Calculated properties

1. trigonal Cd₃Mg₃Se₂Te₄ (No. 156): DFT (PBEsol) bulk modulus 41 GPa